DFT results

1. CH3C(CH)O adsorbed on Ru(0001): rev-vdW-DF2 net atoms-in-molecules (AIM) charge of the adsorbate -0.59 e, adsorption-induced work function shift Δφ for a surface area of 1.02 nm² per adsorbate -0.67 eV, highest unscaled harmonic adsorbate frequency ω_max 3057 cm⁻¹
2. CH2CH2I_ads on platinum (111): rev-vdW-DF2 net atoms-in-molecules (AIM) charge of the adsorbate 0.35 e, adsorption-induced work function shift Δφ for a surface area of 1.29 nm² per adsorbate -1.01 eV, highest unscaled harmonic adsorbate frequency ω_max 3056 cm⁻¹
3. MeSH adsorbed on fluorinated α-Al2O3(0001), with 15.3 bridging F per nm², undissociated, 0.73 molecules/nm²: r²SCAN+rVV10 net QTAIM charge of the adsorbate 0.03 e, adsorbate-induced shift of the vacuum level -0.03 eV
4. NH2 adsorbed on the amorphous HfO2 surface carrying 6.7 OH per square nanometre, undissociated, 0.84 molecules/nm²: r²SCAN+rVV10 (remark: one small patch, and a learned potential made the glass; at best metastable, as a reacted form is lower in r2SCAN+rVV10) net QTAIM charge of the adsorbate -0.04 e, adsorbate-induced shift of the vacuum level -0.18 eV, size of the Hirshfeld-partitioned spin moment on the adsorbed species 0.83 Bohr magnetons
5. Nb(CH2) adspecies on the Si termination of NbSi2(10-12): rev-vdW-DF2 net atoms-in-molecules (AIM) charge of the adsorbate -0.30 e, adsorption-induced work function shift Δφ for a surface area of 1.53 nm² per adsorbate -0.53 eV, highest unscaled harmonic adsorbate frequency ω_max 2988 cm⁻¹
6. Al(CH3CH(CH3)O)Cl adsorbed on Al-terminated Al3Ti(110): rev-vdW-DF2 net atoms-in-molecules (AIM) charge of the adsorbate -0.66 e, adsorption-induced work function shift Δφ for a surface area of 1.4 nm² per adsorbate -0.15 eV, highest unscaled harmonic adsorbate frequency ω_max 3026 cm⁻¹
7. RuO4 adsorbed on amorphous SiO2 with 4.1 Si-CH3 per nm², coverage 0.69 per nm², intact: r²SCAN+rVV10 (remark: one small patch, and a learned potential made the glass; at best metastable, as a reacted form is lower in r2SCAN+rVV10) net QTAIM charge of the adsorbate -0.04 e, adsorbate-induced shift of the vacuum level 0.08 eV
8. NH2 adsorbed on Si(111), with one Cl on each top Si atom, coverage 0.87 per nm², intact: r²SCAN+rVV10 (remark: distant slab atoms move, so it may depend on the cell's size; at best metastable, as a reacted form is lower in r2SCAN+rVV10; some Bader basins are ill defined) net QTAIM charge of the adsorbate -0.85 e